| Crystal | Functional | Remark | Free energy of reaction, ΔG_r, at 200 °C and a partial pressure of 1 bar for each gas [eV] | Free energy of reaction, ΔG_r, at 300 °C and a partial pressure of 1 bar for each gas [eV] | Free energy of reaction, ΔG_r, at 400 °C and a partial pressure of 1 bar for each gas [eV] |
|---|---|---|---|---|---|
| the reaction Ni(PF3)4(g) + SiCl4(g) + 2 H2(g) → NiSi(s) + 4 PF3(g) + 4 HCl(g) | optB88-vdW//rev-vdW-DF2 | this method missed its lab check, putting depositions too far uphill | 0.77 | 0.12 | -0.51 |